Calculated properties

tetragonal Be1 Hg1 Te4 Zn2 [I-4, tetragonal], Cd_Zn (site 2 of 2), 1/10 substitution
functional: PBEsol0+SOC
calculated widest gap near the Fermi level: 2.415 eV
calculated gap between filled and empty levels: 2.415 eV

Sr2CaPt4Ga3 [C222], Au substituting for Pt (site 3 of 3), 1 in 12
functional: hybrid DFT (HSE06)
density of states within about 0.4 eV of the Fermi level: 0.383 states/eV per atom

cubic Co1 V7 [Im-3m, cubic], Ti_V (next to 8 V), 1/28 substitution
functional: hybrid DFT (HSE06)
remark: doubtful: it includes the strain energy of another functional's geometry
substitution energy: 0.75 eV

rhombohedral Ca2 Pt1 Si1 [R3m, rhombohedral], Ir_Pt, 1/7 substitution
functional: HSEsol
density of states within about 0.4 eV of the Fermi level: 0.521 states/eV per atom